| crystal | space group | case | functional | result |
|---|---|---|---|---|
| MoTaSe4 | No. 187 | +3% uniaxial strain parallel to [11-20] | PBE+D3(BJ) | volume 20.9 Å³ per atom |
| GaInO3 | No. 155 | (0001) biaxial strain, ε_∥ = +2.4%, ε_⊥ = 0 | PBE | mean electron effective mass 0.14 electron masses |
| Sn2FeNaO6 | No. 15 | AFM, alternating (001) planes | HSE06 | computed smallest direct gap 3.512 eV; largest spin moment on one atom 4.210 μB |
| WSSe | - | two-dimensional (2D) nanosheet | PBE | lowest optical phonon at the zone centre (negative if imaginary) 197.8 cm⁻¹ |